crystal, case, method, remark, result
dimerized Si(100)-(2×1) with one terminal Si-H bond per dimer atom, "etch step (*O)(*Si)(*SiH)SiH + HCl(g) → (*O)(*SiH)SiHCl + *SiH (HCl breaking the Si-Si back bond; O inserted in one of its back bonds), 1.18 nm² cell", r2SCAN+rVV10, this method missed its lab check on barriers, activation barrier relative to the adsorbed reactants 1.46 eV; transition state energy ETS referenced to the free reactants 1.29 eV; activation energy of the reverse reaction 2.23 eV; effective barrier (largest energy rise from an earlier to a later state along the pathway) 1.46 eV
a-SiO2 with 4.1 F atoms/nm², "etch step (*O)2SiF2 + HF(g) + H2O(g) → (*O)SiF3 + *OH + H2O(g) (HF breaking the Si-O back bond, with H2O as the proton's relay), at the Si that starts bonded to F at 1.56, F at 1.58, O at 1.60 and O at 1.61 Å, whose 1.61 Å bond breaks, 1.45 nm² cell", HSE06-D3(BJ)//r2SCAN+rVV10, "r2SCAN+rVV10 missed its lab check on barriers; one patch of a glass that a learned potential made; one site of one small amorphous model; the surface is metastable, as it has a lower form", "activation barrier relative to the adsorbed reactants 0.40 eV; transition state energy ETS referenced to the free reactants -0.53 eV; reverse barrier height measured from the adsorbed product state 0.36 eV; effective activation energy Ea,eff (largest rise from any state to any subsequent state, desorption included) 0.62 eV"